We ran r2SCAN+rVV10 on C diffusion along the coincidence interface of Mo(110) with two sheets of graphene (cell matching 16:22, misorientation 6.2°, strain on graphene -0.1%/-2.6%) (remark: the same calculation in r2SCAN missed its lab check; an idealized interface; some host atoms leave their sites in the lowest form) and found that its migration barrier of the interstitial C (along [-111]) is 1.89 eV and its migration barrier of the interstitial C (along [1-12]) is 1.89 eV.
We ran RPBE on C diffusion along the Rh(111)/Ta-terminated WC-type TaN(0001) coincidence interface (surface cell ratio 16:13, misorientation 13.9°, ε1 = 1.5% and ε2 = 1.5% in TaN) (remark: the same calculation in r2SCAN missed its lab check; an idealized interface) and found that its migration barrier of the interstitial C (along [-101]) is 1.93 eV and its migration barrier of the interstitial C (along [1-21]) is 1.93 eV.